DFT results

| Compound | Space group | Case | Method | Remark | DOS near EF (about ±0.4 eV) [states/eV per atom] |
|---|---|---|---|---|---|
| ordered Zr0.5Ti0.5Si | No. 11 | neutral point defect V_Ti, 32 atoms/cell | DFT-LDA | - | 0.446 |
| Mo2NbS8W | No. 187 | point defect In_Mo, 1 of 8 replaced | optB88-vdW | - | 0.332 |
| ordered Ni3Ge0.5Si0.5 | No. 123 | - | SCAN | doubtful | 0.559 |
| Janus PtSSe | P3m1 | P substituting for S, 1 in 9 | PBE+D3(BJ) | - | 0.204 |
| B2 GaNi | - | point defect In_Ga, 1 of 16 replaced | revTPSS | - | 0.439 |
| IrWO5 | Amm2 | neutral W vacancy, 28-atom cell | GGA-PBE | - | 0.473 |
| MoTaTe4 | No. 187 | - | GGA-PBE | doubtful: the average over energy may be far from the value at the Fermi level itself, and can even change the other way | 0.423 |
| S2SeTi3 | No. 187 | - | revPBE | - | 0.367 |
| ZrTiH4 | C2/m | neutral O interstitial, 24-atom cell | WC | - | 0.366 |
| VPtNi | Pmmm | - | r2SCAN meta-GGA | - | 0.772 |
| Cd4Se3Te | P4/mmm | Bi substituting for Te, 1 in 4 | rev-vdW-DF2 | - | 0.326 |
| C3Nb2Ti | No. 164 | point defect N_C (next to 6 Nb), 3.7% N doping | GGA-PBE | - | 0.347 |